{"formula": "Ca2IrPdZn", "sg": "Imm2, no. 44", "xc": "optB88-vdW", "electronic density of states near the Fermi level (within about 0.2 eV) [states/eV per atom]": 0.365}
{"formula": "Mg2Rh", "sg": "Cmcm", "xc": "vdW-DF3-opt1", "electronic density of states near the Fermi level (within about 0.2 eV) [states/eV per atom]": 0.284}
{"formula": "V2IrC", "sg": "R3m, no. 160", "xc": "HSE06", "electronic density of states near the Fermi level (within about 0.2 eV) [states/eV per atom]": 0.260, "mean Fermi speed [10⁵ m/s]": 4.778}
{"formula": "Ti6Bi2P", "case": "(10-10) film, about 12 Å thick (on the ordered crystal's own axes), with Ta for the outermost Ti", "xc": "HSE06", "electronic density of states near the Fermi level (within about 0.2 eV) [states/eV per atom]": 0.531}
{"formula": "WInO4", "sg": "Cmmm, no. 65", "case": "(010) face, 10.5 Å film", "xc": "HSE06", "electronic density of states near the Fermi level (within about 0.2 eV) [states/eV per atom]": 0.365}
{"formula": "Pt2PdGe4", "sg": "R-3m, no. 166", "case": "(11-20) face, 6.0 Å film", "xc": "HSE06", "electronic density of states near the Fermi level (within about 0.2 eV) [states/eV per atom]": 0.360}
{"formula": "Pd5Sn", "sg": "R32, no. 155", "case": "(10-10) face, 4.2 Å film", "xc": "HSE12s", "electronic density of states near the Fermi level (within about 0.2 eV) [states/eV per atom]": 0.346}
{"formula": "Au2AgZn", "case": "(110) film, about 10 Å thick", "xc": "HSE03", "remark": "doubtful", "electronic density of states near the Fermi level (within about 0.2 eV) [states/eV per atom]": 0.197}
{"formula": "TaW2Mo", "sg": "Immm, no. 71", "xc": "PBEsol", "electronic density of states near the Fermi level (within about 0.2 eV) [states/eV per atom]": 0.404, "mean Fermi speed [10⁵ m/s]": 7.705, "isotropic shear modulus μ (Hill approximation) [GPa]": 128.7, "E_VRH [GPa]": 335.5, "Poisson's ratio from the Hill-averaged bulk and shear moduli": 0.304, "polycrystalline longitudinal sound velocity [km s⁻¹]": 5.223}
{"formula": "Y2ScAu", "sg": "Imm2, no. 44", "case": "(100) face, 5.4 Å film", "xc": "SCAN+rVV10", "electronic density of states near the Fermi level (within about 0.2 eV) [states/eV per atom]": 1.175}
{"formula": "Hf3VAl2C2", "sg": "P3m1, no. 156", "case": "(11-20) face, 4.7 Å film", "xc": "HSE06", "electronic density of states near the Fermi level (within about 0.2 eV) [states/eV per atom]": 0.524}
{"formula": "Ti3Co2Au3", "sg": "P-62m, no. 189", "case": "(10-10) face, 11.8 Å film", "xc": "PBEsol", "electronic density of states near the Fermi level (within about 0.2 eV) [states/eV per atom]": 0.951}
{"formula": "Hf3AuGa3", "sg": "C2/m, no. 12", "case": "(001) face, 12.5 Å film", "xc": "r²SCAN", "electronic density of states near the Fermi level (within about 0.2 eV) [states/eV per atom]": 0.716}
{"formula": "SrNiAl2", "sg": "R3m, no. 160", "case": "(11-20) face, 10.5 Å film", "xc": "r²SCAN", "remark": "doubtful", "electronic density of states near the Fermi level (within about 0.2 eV) [states/eV per atom]": 0.543}
{"formula": "CaPtGa2", "sg": "Cmcm, no. 63", "xc": "r2SCAN+SOC", "electronic density of states near the Fermi level (within about 0.2 eV) [states/eV per atom]": 0.387}
{"formula": "LaY5Al4", "sg": "P4/mmm, no. 123", "case": "(110) face, 5.0 Å film", "xc": "r²SCAN", "remark": "doubtful", "electronic density of states near the Fermi level (within about 0.2 eV) [states/eV per atom]": 0.886}
{"formula": "YZnRhGe2", "sg": "I-4m2, no. 119", "case": "(100) face, 8.0 Å film", "xc": "HSE06", "electronic density of states near the Fermi level (within about 0.2 eV) [states/eV per atom]": 0.284}
{"formula": "KZrTe2", "case": "(11-20) film, about 8 Å thick (on the ordered crystal's own axes)", "xc": "HSE06", "electronic density of states near the Fermi level (within about 0.2 eV) [states/eV per atom]": 0.384}
{"formula": "YbPb", "sg": "P4/mmm, no. 123", "case": "(110) face, 10.0 Å film", "xc": "r²SCAN", "remark": "doubtful", "electronic density of states near the Fermi level (within about 0.2 eV) [states/eV per atom]": 1.091}
{"formula": "Sc5Pd4Zn", "sg": "P4/mmm, no. 123", "case": "(110) face, 6.9 Å film", "xc": "optPBE-vdW", "electronic density of states near the Fermi level (within about 0.2 eV) [states/eV per atom]": 0.841}
{"formula": "TiTaCu", "sg": "P4/nmm, no. 129", "case": "(100) face, 6.4 Å film", "xc": "HSE06", "electronic density of states near the Fermi level (within about 0.2 eV) [states/eV per atom]": 0.639}
{"formula": "Sc4In2O", "sg": "I4/mmm", "case": "(001) surface, 7.5 Å film", "xc": "r2SCAN+D3(BJ)-ATM", "electronic density of states near the Fermi level (within about 0.2 eV) [states/eV per atom]": 0.441}
{"formula": "Sc2NiAl4Ge2", "sg": "I4/mmm, no. 139", "case": "(001) face, 9.3 Å film", "xc": "r²SCAN", "electronic density of states near the Fermi level (within about 0.2 eV) [states/eV per atom]": 0.566}
{"formula": "Heusler TmPd2Sn", "case": "(110) face, 4.7 Å film", "xc": "r²SCAN", "remark": "doubtful: the cell isn't fully relaxed", "electronic density of states near the Fermi level (within about 0.2 eV) [states/eV per atom]": 1.200, "electron spin polarization in an energy window around EF [%]": -49.94, "max. atomic spin moment ms [Bohr magnetons]": 1.436}
{"formula": "CaZr4Zn5", "sg": "P4/mmm, no. 123", "case": "(101) face, 9.9 Å film", "xc": "vdW-DF-C09", "electronic density of states near the Fermi level (within about 0.2 eV) [states/eV per atom]": 0.918}
{"formula": "Mg6AuGa", "sg": "I4/mmm, no. 139", "case": "(100) face, 7.4 Å film", "xc": "r²SCAN", "electronic density of states near the Fermi level (within about 0.2 eV) [states/eV per atom]": 0.328}
{"formula": "Ta2W3Mo2", "sg": "R-3m, no. 166", "case": "(10-11) face, 11.4 Å film", "xc": "r2SCAN+SOC", "electronic density of states near the Fermi level (within about 0.2 eV) [states/eV per atom]": 0.650}
{"formula": "PdAsO4", "sg": "I41md, no. 109", "case": "(110) face, 4.6 Å film", "xc": "LDA", "electronic density of states near the Fermi level (within about 0.2 eV) [states/eV per atom]": 0.876}
{"formula": "Mg4Pt2Ga3", "sg": "C2/m, no. 12", "case": "(001) face, 10.9 Å film", "xc": "PBEsol", "remark": "doubtful", "electronic density of states near the Fermi level (within about 0.2 eV) [states/eV per atom]": 0.418}
{"formula": "Ba3Ga2", "case": "(110) film, about 12 Å thick, with Eu for the outermost Ba", "xc": "HSE06", "electronic density of states near the Fermi level (within about 0.2 eV) [states/eV per atom]": 0.610, "electron spin polarization in an energy window around EF [%]": 9.78, "max. atomic spin moment ms [Bohr magnetons]": 7.059}
{"formula": "TiWO3", "sg": "C2/m, no. 12", "case": "(100) face, 10.4 Å film", "xc": "PBEsol", "electronic density of states near the Fermi level (within about 0.2 eV) [states/eV per atom]": 0.545}
{"formula": "L12 Pt3Sn", "sg": "Pm-3m", "case": "(311) surface, 7.2 Å film", "xc": "r2SCAN+D3(BJ)-ATM+SOC", "electronic density of states near the Fermi level (within about 0.2 eV) [states/eV per atom]": 0.631}